amorphous In-Ga-Zn-O (In:Ga:Zn = 1:4:1), O atom (neighbours Ga at 1.88 Å (which has 4 O), Ga at 2.05 Å (5 O), In at 2.16 Å (4 O), Ga at 2.33 Å (6 O); 3.24 Å from the defect) at an O vacancy (charge +1; the missing O was bonded to 1 In, 1 Ga and 1 Zn; nearest metals In at 2.0 Å, Ga at 2.1 Å, Zn at 2.2 Å, Ga at 3.3 Å and Ga at 3.7 Å) by LAK on r2SCAN geometries (remark: not checked against measurements; a learned potential made the glass; this form is never the stable one in HSE06) -> isotropic ¹⁷O hyperfine coupling -73.0 MHz, principal ¹⁷O hyperfine value (smallest in size) -62.0 MHz, principal ¹⁷O hyperfine value (middle in size) -62.0 MHz, principal ¹⁷O hyperfine value (largest in size) -97.0 MHz
amorphous InGaZnO4 with a low mass density of 5.24 g cm⁻³, O atom (neighbours Ga at 1.84 Å (which has 3 O), Ga at 1.88 Å (4 O), Zn at 2.06 Å (4 O); 2.85 Å from the defect) at an O vacancy (charge +1; the missing O was bonded to 1 Ga and 2 Zn; nearest metals Ga at 1.8 Å, Zn at 2.0 Å, Zn at 2.2 Å, Zn at 3.0 Å and Ga at 3.6 Å) by HSE06 on r2SCAN geometries (remark: not checked against measurements; a learned potential made the glass; this form is never the stable one in HSE06) -> isotropic ¹⁷O hyperfine coupling -59.1 MHz, principal ¹⁷O hyperfine value (smallest in size) -52.4 MHz, principal ¹⁷O hyperfine value (middle in size) -52.9 MHz, principal ¹⁷O hyperfine value (largest in size) -71.9 MHz
amorphous indium gallium oxide with an atomic In:Ga ratio of 1:5, O atom (neighbours Ga at 1.85 Å (which has 4 O), Ga at 1.90 Å (4 O), Ga at 1.96 Å (5 O); 2.46 Å from the defect) at an O vacancy holding two H (charge +1; as two H on metals; the missing O was bonded to 1 In and 3 Ga; nearest metals Ga at 2.1 Å, Ga at 2.3 Å, In at 2.3 Å, Ga at 2.9 Å and In at 3.6 Å) by HSE06 on r2SCAN geometries (remark: a learned potential made the glass; the structure isn't a minimum in HSE06; this form is never the stable one in HSE06) -> isotropic ¹⁷O hyperfine coupling -21.9 MHz, principal ¹⁷O hyperfine value (smallest in size) -8.4 MHz, principal ¹⁷O hyperfine value (middle in size) -8.9 MHz, principal ¹⁷O hyperfine value (largest in size) -48.4 MHz
amorphous In-Ga-Zn-O (In:Ga:Zn = 1:2:1), O atom (neighbours Ga at 1.94 Å (which has 5 O), Zn at 2.05 Å (4 O), Zn at 2.15 Å (4 O), In at 2.34 Å (6 O); 2.47 Å from the defect) at interstitial H (charge 0; as H on metal; nearest metals Zn at 1.7 Å, Ga at 2.5 Å, Ga at 2.8 Å, Ga at 2.9 Å and In at 2.9 Å) by HSE06 on r2SCAN geometries (remark: a learned potential made the glass; this form is never the stable one in HSE06) -> isotropic ¹⁷O hyperfine coupling -28.2 MHz, principal ¹⁷O hyperfine value (smallest in size) -9.4 MHz, principal ¹⁷O hyperfine value (middle in size) -9.6 MHz, principal ¹⁷O hyperfine value (largest in size) -65.6 MHz
amorphous gallium zinc oxide with an atomic Ga:Zn ratio of 1:1, O atom (neighbours Zn at 1.88 Å (which has 4 O), Zn at 1.88 Å (3 O), Zn at 1.88 Å (4 O); 3.33 Å from the defect) at an O vacancy (charge +1; the missing O was bonded to 1 Ga and 3 Zn; nearest metals Zn at 1.6 Å, Zn at 1.7 Å, Zn at 2.4 Å, Ga at 3.1 Å and Ga at 3.3 Å) by HSE06 on r2SCAN geometries (remark: not checked against measurements; a learned potential made the glass; this form is never the stable one in HSE06) -> isotropic ¹⁷O hyperfine coupling -41.7 MHz, principal ¹⁷O hyperfine value (smallest in size) -32.7 MHz, principal ¹⁷O hyperfine value (middle in size) -33.3 MHz, principal ¹⁷O hyperfine value (largest in size) -59.0 MHz
amorphous indium zinc oxide with an atomic In:Zn ratio of 1:3, O atom (neighbours Zn at 1.97 Å (which has 4 O), Zn at 2.03 Å (4 O), Zn at 2.15 Å (4 O), In at 2.19 Å (4 O); 3.52 Å from the defect) at an O vacancy (charge +1; the missing O was bonded to 2 In and 1 Zn; nearest metals Zn at 1.8 Å, In at 2.2 Å, In at 2.3 Å, Zn at 3.2 Å and Zn at 3.3 Å) by LAK on r2SCAN geometries (remark: not checked against measurements; a learned potential made the glass; it may ionize in a larger cell; this form is never the stable one in HSE06) -> isotropic ¹⁷O hyperfine coupling -43.0 MHz, principal ¹⁷O hyperfine value (smallest in size) -32.7 MHz, principal ¹⁷O hyperfine value (middle in size) -33.0 MHz, principal ¹⁷O hyperfine value (largest in size) -63.4 MHz
amorphous In-Ga-Zn-O (In:Ga:Zn = 2:3:1), O atom (neighbours Ga at 1.82 Å (which has 4 O), In at 2.10 Å (6 O), In at 2.17 Å (3 O); 2.78 Å from the defect) at an O vacancy holding one H (charge 0; as H on metal; the missing O was bonded to 2 Ga and 1 Zn; nearest metals Zn at 2.1 Å, In at 2.1 Å, In at 2.5 Å, Ga at 3.2 Å and Ga at 3.6 Å) by HSE06 on r2SCAN geometries (remark: not checked against measurements; a learned potential made the glass; this form is never the stable one in HSE06) -> isotropic ¹⁷O hyperfine coupling -67.1 MHz, principal ¹⁷O hyperfine value (smallest in size) -56.9 MHz, principal ¹⁷O hyperfine value (middle in size) -57.2 MHz, principal ¹⁷O hyperfine value (largest in size) -87.2 MHz
amorphous gallium zinc oxide with an atomic Ga:Zn ratio of 1:5, O atom (neighbours Zn at 1.85 Å (which has 3 O), Zn at 1.89 Å (4 O), Zn at 1.89 Å (4 O); 3.14 Å from the defect) at interstitial H (charge 0; as H on metal; nearest metals Zn at 1.7 Å, Zn at 1.8 Å, Zn at 3.1 Å, Zn at 3.3 Å and Ga at 3.3 Å) by DFT-r2SCAN (remark: a learned potential made the glass; the structure isn't a minimum in HSE06; this form is never the stable one in HSE06) -> isotropic ¹⁷O hyperfine coupling -11.4 MHz, principal ¹⁷O hyperfine value (smallest in size) 1.4 MHz, principal ¹⁷O hyperfine value (middle in size) 1.8 MHz, principal ¹⁷O hyperfine value (largest in size) -37.4 MHz
amorphous indium zinc oxide with an atomic In:Zn ratio of 1:2, O atom (neighbours Zn at 2.00 Å (which has 4 O), Zn at 2.07 Å (4 O), In at 2.13 Å (3 O), In at 2.22 Å (5 O); 5.96 Å from the defect) at an O vacancy holding one H (charge 0; as H on metal; the missing O was bonded to 4 Zn; nearest metals Zn at 1.7 Å, Zn at 1.8 Å, Zn at 2.3 Å, Zn at 3.2 Å and Zn at 3.4 Å) by LAK on r2SCAN geometries (remark: not checked against measurements; a learned potential made the glass; this form is never the stable one in HSE06) -> isotropic ¹⁷O hyperfine coupling -49.6 MHz, principal ¹⁷O hyperfine value (smallest in size) -37.8 MHz, principal ¹⁷O hyperfine value (middle in size) -38.5 MHz, principal ¹⁷O hyperfine value (largest in size) -72.6 MHz
amorphous gallium zinc oxide with an atomic Ga:Zn ratio of 1:2, O atom (neighbours Ga at 1.81 Å (which has 4 O), Zn at 1.86 Å (2 O), Zn at 1.96 Å (4 O); 5.73 Å from the defect) at an O vacancy holding one H (charge 0; as H on metal; the missing O was bonded to 1 Ga and 2 Zn; nearest metals Ga at 1.8 Å, Zn at 1.9 Å, Zn at 2.1 Å, Zn at 3.0 Å and Ga at 3.4 Å) by LAK on r2SCAN geometries (remark: not checked against measurements; a learned potential made the glass; this form is never the stable one in HSE06) -> isotropic ¹⁷O hyperfine coupling -43.0 MHz, principal ¹⁷O hyperfine value (smallest in size) -32.8 MHz, principal ¹⁷O hyperfine value (middle in size) -33.1 MHz, principal ¹⁷O hyperfine value (largest in size) -62.9 MHz
amorphous gallium zinc oxide with an atomic Ga:Zn ratio of 2:1, O atom (neighbours Ga at 1.88 Å (which has 4 O), Ga at 1.91 Å (4 O), Ga at 1.93 Å (3 O); 2.57 Å from the defect) at an O vacancy (charge +1; the missing O was bonded to 2 Ga and 1 Zn; nearest metals Zn at 1.9 Å, Ga at 1.9 Å, Ga at 2.5 Å, Ga at 3.1 Å and Ga at 3.2 Å) by DFT-r2SCAN (remark: not checked against measurements; a learned potential made the glass; this form is never the stable one in HSE06) -> isotropic ¹⁷O hyperfine coupling -117 MHz, principal ¹⁷O hyperfine value (smallest in size) -103 MHz, principal ¹⁷O hyperfine value (middle in size) -104 MHz, principal ¹⁷O hyperfine value (largest in size) -143 MHz
amorphous indium zinc oxide with an atomic In:Zn ratio of 1:5, O atom (neighbours Zn at 2.00 Å (which has 4 O), Zn at 2.04 Å (4 O), Zn at 2.16 Å (4 O), In at 2.19 Å (5 O); 2.37 Å from the defect) at interstitial H (charge 0; as H on metal; nearest metals Zn at 1.6 Å, Zn at 1.8 Å, In at 2.7 Å, Zn at 2.9 Å and Zn at 2.9 Å) by DFT-r2SCAN (remark: a learned potential made the glass; the structure isn't a minimum in HSE06; this form is never the stable one in HSE06) -> isotropic ¹⁷O hyperfine coupling -41.0 MHz, principal ¹⁷O hyperfine value (smallest in size) -19.4 MHz, principal ¹⁷O hyperfine value (middle in size) -19.6 MHz, principal ¹⁷O hyperfine value (largest in size) -83.9 MHz
amorphous In-Ga-Zn-O (In:Ga:Zn = 3:1:1), O atom (neighbours Zn at 2.03 Å (which has 4 O), Ga at 2.14 Å (4 O), In at 2.20 Å (4 O), In at 2.26 Å (6 O); 2.7 Å from the defect) at an O vacancy (charge +1; the missing O was bonded to 2 In and 1 Ga; nearest metals Ga at 1.8 Å, In at 2.0 Å, In at 2.9 Å, In at 3.3 Å and Zn at 3.3 Å) by LAK on r2SCAN geometries (remark: not checked against measurements; a learned potential made the glass; this form is never the stable one in HSE06) -> isotropic ¹⁷O hyperfine coupling -164 MHz, principal ¹⁷O hyperfine value (smallest in size) -145 MHz, principal ¹⁷O hyperfine value (middle in size) -145 MHz, principal ¹⁷O hyperfine value (largest in size) -203 MHz
amorphous indium gallium oxide with an atomic In:Ga ratio of 1:2, O atom (neighbours Ga at 1.85 Å (which has 3 O), In at 2.11 Å (6 O), Ga at 2.14 Å (6 O), In at 2.27 Å (6 O); 3.99 Å from the defect) at an O vacancy holding one H (charge 0; as H on metal; the missing O was bonded to 1 In and 2 Ga; nearest metals Ga at 1.6 Å, Ga at 1.7 Å, In at 2.9 Å, Ga at 3.1 Å and Ga at 3.2 Å) by LAK on r2SCAN geometries (remark: not checked against measurements; a learned potential made the glass; this form is never the stable one in HSE06) -> isotropic ¹⁷O hyperfine coupling -39.7 MHz, principal ¹⁷O hyperfine value (smallest in size) -28.5 MHz, principal ¹⁷O hyperfine value (middle in size) -28.8 MHz, principal ¹⁷O hyperfine value (largest in size) -61.8 MHz
amorphous In-Ga-Zn oxide (In:Ga:Zn = 1:3:2), O atom (neighbours Ga at 1.89 Å (which has 3 O), Ga at 1.91 Å (4 O), In at 2.18 Å (6 O), Zn at 2.45 Å (5 O); 3.21 Å from the defect) at an O vacancy holding one H (charge 0; as H on metal; the missing O was bonded to 3 Ga; nearest metals Ga at 1.9 Å, Ga at 1.9 Å, Ga at 2.0 Å, Ga at 3.3 Å and Ga at 3.3 Å) by DFT-r2SCAN (remark: not checked against measurements; a learned potential made the glass; it may ionize in a larger cell; this form is never the stable one in HSE06) -> isotropic ¹⁷O hyperfine coupling -92.0 MHz, principal ¹⁷O hyperfine value (smallest in size) -81.0 MHz, principal ¹⁷O hyperfine value (middle in size) -81.0 MHz, principal ¹⁷O hyperfine value (largest in size) -114 MHz
amorphous Ga-Zn oxide (Ga:Zn = 5:1), O atom (neighbours Ga at 1.87 Å (which has 4 O), Ga at 1.90 Å (3 O), Zn at 2.05 Å (4 O), Zn at 2.23 Å (5 O); 3.41 Å from the defect) at an O vacancy (charge +1; the missing O was bonded to 3 Ga; nearest metals Ga at 2.0 Å, Ga at 2.4 Å, Ga at 2.5 Å, Ga at 3.1 Å and Zn at 3.5 Å) by DFT-r2SCAN (remark: not checked against measurements; a learned potential made the glass; this form is never the stable one in HSE06) -> isotropic ¹⁷O hyperfine coupling -87.0 MHz, principal ¹⁷O hyperfine value (smallest in size) -76.0 MHz, principal ¹⁷O hyperfine value (middle in size) -77.0 MHz, principal ¹⁷O hyperfine value (largest in size) -108 MHz